## Pt<sub>3</sub>Al in Pm-3m, -2% biaxial strain in the (111) plane
PET-MAD-S 1.6 (machine-learned potential) results
elastic strain energy: 15.61 meV atom⁻¹
average of the two in-plane principal stresses (tension taken as positive): -8.819 GPa

## Cs₂CeI₆ in P3̄m1, #164
DD-r2SCANH results
theoretical band gap: 2.68 eV